{"formula": "CsPbI2Br", "sg": "P4/mmm", "case": "under 2 GPa pressure", "xc": "HSE06@PBE", "theoretical Eg^dir [eV]": 1.199}
{"formula": "Ca2WVO6", "sg": "P21/c", "xc": "PBE+U", "a-axis length [Å]": 5.488, "b-axis lattice constant [Å]": 5.688, "length of lattice vector c [Å]": 9.560, "lattice angle β of the conventional cell [deg]": 124.7}
{"formula": "PtFe", "sg": "Pm-3m", "xc": "RPBE+SOC", "remark": "not the ground state", "net spin moment [μB per atom]": 1.7, "experimental value": "PtFe (L1_0, P4/mmm): saturation moment per atom 1.7 μB (approximate value, magnetometry)"}
{"formula": "AgZnH2", "sg": "P4/mmm", "xc": "PET-OMAD-S (machine-learned potential)", "lowest optical phonon frequency at Γ (imaginary shown as negative) [cm⁻¹]": -434.9}
{"formula": "NiSi2", "sg": "Fm-3m", "xc": "SCAN", "density of states within about 0.2 eV of the Fermi energy [states/eV per atom]": 0.275, "Fermi-surface average of vF [10⁵ m/s]": 6.663}
{"formula": "CdHgSTe", "sg": "P3m1", "case": "under biaxial strain of -0.5% in the (0001) plane", "xc": "DFT (PBEsol)", "remark": "without LO-TO splitting", "highest optical phonon frequency at Γ [cm⁻¹]": 258}
{"formula": "Ti4CoNi3Si4", "sg": "Pm", "case": "under biaxial strain of -1% in the (001) plane", "xc": "DFT (LDA)", "cell volume per atom [Å³ per atom]": 12}
{"formula": "HfTaAlC", "sg": "P-6m2", "xc": "DFT (r2SCAN)", "D_calc [g/cm³]": 10.86, "mean nearest-neighbour distance [Å]": 2.386}
{"formula": "rutile NbO2", "sg": "P42/mnm", "xc": "WC", "density of states within about 0.2 eV of the Fermi energy [states/eV per atom]": 0.491}
{"formula": "WHfTe4", "case": "ultrathin sheet, at the lattice parameters of WMoTe4", "xc": "DFT (PBE)", "vacuum work function [eV]": 4.8}
{"formula": "NaGe5", "sg": "P-421m", "case": "+2% [110] uniaxial strain", "xc": "DFT (r2SCAN)", "density of states within about 0.4 eV of the Fermi energy [states/eV per atom]": 0.185, "uniaxial stress (tension positive) [GPa]": 2.602}
{"formula": "NaKCoF4", "sg": "I4mm", "xc": "DFT (PBEsol)", "formation energy from the elements [eV/atom]": -2.2}
{"formula": "Ag2CuSn", "sg": "Pmn21", "case": "under 12 GPa pressure", "xc": "DFT (PBEsol)", "first-shell Cu bond distance (max.) [Å]": 2.839, "change in cell volume [%]": -8.361}
{"formula": "TiMoH", "sg": "Amm2", "case": "under biaxial strain of -0.8% in the (001) plane", "xc": "DFT (r2SCAN)", "density of states within about 0.2 eV of the Fermi energy [states/eV per atom]": 0.632, "Fermi-surface average of vF [10⁵ m/s]": 4.297}
{"formula": "TlPbCl2Br", "sg": "Pmma", "case": "under 3 GPa pressure", "xc": "DFT (PBEsol)", "cell volume per atom [Å³ per atom]": 31}
{"formula": "AuAsPF", "sg": "P3m1", "xc": "PET-MAD-S 1.6 (machine-learned potential)", "remark": "doubtful: it includes the strain energy of another functional's geometry", "formation energy from the elements [eV/atom]": -0.2}